First-principles data

Crystal; Case; Method; Remark; BE(Y 3d5/2) relative to E_vac of the surface prior to adsorption (single-line experimental calibration) [eV]
clean Y2O3(111) (bixbyite, space group Ia-3); "surface Y atom (bonded to 5 O, and to Cl of the adsorbate; 0.9 Å below the adsorbate-free surface's top heavy atom; one of 3 alike) beside reacted SiMe3Cl (split into C3H9Si (on O and Y) and Cl (on Y)), coverage 0.52 × 10¹⁴ cm⁻²"; r²SCAN ΔSCF on r²SCAN+rVV10 geometries; "its lab check passed, but had no case like this; its calibration, in a metal, may not carry over; other products may be lower; less sure for a transition metal in a compound"; 161.03